PET-OMAD-S (machine-learned potential) predicts that a sheet of HfSe₄Sn has an enthalpy of formation of -0.78 eV/atom.